Simulation summary

We ran r2SCAN on the (111) PbZr surface [Cmcm] and found that its specific surface energy is 0.79 J m-2.
We ran r2SCAN+rVV10 on the (1-10) surface of SrLa5W2O12Cl5 [P-1] and found that its specific surface energy is 0.61 J m-2.
When the (121) Sn4Cu4La3 surface [Immm] is calculated with r2SCAN, the specific surface energy is 0.89 J m-2.
We ran r2SCAN on the (221) TcZr surface [Pm-3m] and found that its specific surface energy is 2.55 J m-2.
When the (110) surface of Cu2Al2Te3S [C2] is calculated with r2SCAN+rVV10, the specific surface energy is 0.53 J m-2.
When the (211) Be15Co8Ti6 surface [Fm-3m] is calculated with r2SCAN, the specific surface energy is 2.59 J m-2.
When the (101) chalcopyrite MgSiN2 surface is calculated with r2SCAN, the specific surface energy is 2.71 J m-2.
We ran r2SCAN on the (10-16) CuRa4AsS3 surface [P-3m1] and found that its specific surface energy is 0.41 J m-2.
When the (100) Hf2N2Po surface [P21/m] is calculated with r2SCAN, the specific surface energy is 0.46 J m-2.
When the (31-3) surface of InAl3N4 [Cm] is calculated with r2SCAN, the specific surface energy is 1.98 J m-2.
When the (10-14) NiCo surface [R-3m] is calculated with r2SCAN, the specific surface energy is 2.23 J m-2.
We ran r2SCAN on the (100) surface of AlIr2O6 [Pbcn] and found that its specific surface energy is 1.68 J m-2.